[r2SCAN meta-GGA] intermetallic Y3Ir2Al9 in #71: plasma frequency = 2.81 eV, rms Fermi velocity = 4.88 ×10⁵ m/s, resistivity times mean free path = 33.2 ×10⁻¹⁶ Ω m², lowest plasma frequency = 2.60 eV, highest plasma frequency = 3.18 eV, resistivity times mean free path along best axis = 29.9 ×10⁻¹⁶ Ω m²
[r2SCAN+rVV10] Li2HgGa2Cl6 (lithium mercury gallium chloride) in #2: electron density of states mass = 2.0 m_e, effective density of conduction states at 300 K = 7.1e+19 per cm³, distance to the next conduction band = 0.86 eV, hole mass = 2.9 m_e, hole density of states mass = 3.1 m_e, effective density of valence states at 300 K = 1.4e+20 per cm³
[r2SCAN meta-GGA] intermetallic MgIn2Ga6 in #191: reflectance (450 nm) = 76 %, reflectance (550 nm) = 72 %, reflectance (633 nm) = 75 %, reflectance (650 nm) = 74 %
[r2SCAN+U] Nd2NiO4 (neodymium nickel oxide) in #139 (remark: 4f levels left out; 4f moments left out): gap slope with pressure = -35.2 meV/GPa, computed gap slope with log volume = 5.96 eV, computed least direct gap slope with log volume = 4.62 eV, log moment slope with log volume = 0.12, hydrostatic bulk modulus = 170 GPa